compound & case & theory & remark & smallest bonded Ti–N distance [Å] & length of the longest titanium–nitrogen bond [Å] & Ti–O bond length to the adsorbate [Å] \\
\hline
clean TiN(100) & surface Ti atom (bonded to 5 N, and to O of the adsorbate; 0.1 Å below the adsorbate-free surface's top heavy atom) beside intact adsorbed HCOOH, adsorbed at an areal density of 0.86/nm² & r2SCAN+rVV10 & at best metastable, as a reacted form is lower & 2.08 & 2.18 & 2.18 \\